DFT results

With r2SCAN+rVV10, we obtain for In3Se2S2 [C2/m] a volume of 23.5 Å³/atom.